First-principles data

formula & symmetry & system & theory & remark & result \\
\hline
InAl3As4 & P-43m & Ta on In's site, an ordered alloy & r2SCAN with HSE06 band edges & - & maximum stable charge state, q_max 2 e; q_min (lowest stable charge state) 0.00 e \\
gaseous Mo(O)EtCl & - & name: chloro(ethyl)oxomolybdenum & binary-encounter-Bethe (BEB) theory on G0W0 levels//ωB97X-D3(BJ) & not checked against measurements; a ground state's spin is unsure & total cross section for ionization by electron impact at 50 eV 15.5 Å²; total cross section for ionization by electron impact at 70 eV 16.4 Å²; total cross section for ionization by electron impact at 100 eV 15.9 Å²; total cross section for ionization by electron impact at 200 eV 12.7 Å²; total cross section for ionization by electron impact at 500 eV 7.46 Å²; total cross section for ionization by electron impact at 1000 eV 4.53 Å² \\
SiO₂(101) (α-cristobalite, 4.9 single silanols/nm²) & - & loss peak (mostly the O-H stretch of OH bonded to Si) in the infrared difference spectrum (after less before, reacting groups only, field normal to the surface, 20 cm-1 line width) of the step O-SiMe3* + MgCp2 → O-Mg(C5H5)* + Si(C5H5)Me3 (earlier: SiMe3(NMe2) binds at O-H and loses NMe2 as HNMe2), cell covering 1.6 square nanometres & r2SCAN+rVV10 & such values missed their lab check in r2SCAN+rVV10; the product may have lower forms & vibrational frequency in the harmonic approximation 3783 1/cm \\
a-InGaO (In:Ga = 1:1) & - & Ga atom (neighbours O at 1.88, 1.91, 1.98 and 1.99 Å; H at 1.69 Å; nearest metal Ga at 2.89 Å; 1.69 Å from the defect) at an O vacancy with one H 4.3 Å away (charge -1; as H on metal; the missing O was bonded to 1 In and 2 Ga; the metals nearest to the vacant site are Ga at 1.6 Å, Ga at 1.7 Å, In at 1.8 Å, Ga at 2.7 Å and Ga at 4.2 Å) & r2SCAN & not checked against measurements; a learned potential made the glass; metals trap two of the electrons, and in HSE06 such forms are almost never as stable as charge +1; without the cell's charged background, about 0.2 eV higher per unit of positive charge; with the core hole its sign may differ & initial-state chemical shift of the Ga 1s binding energy from its mean in the defect-free film 0.15 eV; initial-state chemical shift of the Ga 1s XPS binding energy from the same atom's defect-free value 0.23 eV \\
germanium dangling bond with two Si back-bonds and one Ge back-bond near the SiO₂/Si₀.₅Ge₀.₅(001) interface, Si₀.₅Ge₀.₅ relaxed & - & 1.4 Å into the Si0.5Ge0.5 from interface 1, total charge 0, reaction: Ge-Cl + H2O → Ge-OH + HCl & r2SCAN + harmonic transition-state theory & one path at one site in one model; an end point may not be fully relaxed; more than one step, with one saddle converged; only H's modes are counted; no tunnelling; not checked against measurements & KIE (k_H/k_D) of the forward reaction at 125 °C 3.0; KIE (k_H/k_D) of the forward reaction at 400 °C 2.1 \\
(110) MgF₂ & - & reaction MgI* + F* + SiI4(g) → MgI2* + SiFI3(g) at a top Mg atom (originally bonded to 5 F), simulation cell with a 1.58 nm² cross-section parallel to the surface & r2SCAN+rVV10 & not checked against measurements; a state may be metastable & reaction energy for uptake of the ligand 0.69 eV \\
alpha-Al₂O₃ & R-3c & lanthanum on the aluminum site adjacent to yttrium on the aluminum site (La_Al–Y_Al), charge +1, spin 1/2, about C1 symmetry, nucleus: O with 2 Al at 1.88 to 1.95 Å, 1 O at 2.12 Å, 1 La at 2.20 Å and 1 Y at 2.26 Å, 2.12 Å from the atom with the most spin & HSE06 & - & local p-channel spin population (PAW-sphere projection) 0.363 electrons \\
a-InGaZnO (In:Ga:Zn = 3:2:1) & - & O atom (bonded to 1 In, 1 Ga and 1 Zn at 1.89 to 2.09 Å), defect-free quenched configuration #5 & LAK on r2SCAN geometries & such values missed their lab check; a learned potential made the glass & ¹⁷O C_Q 5.13 MHz \\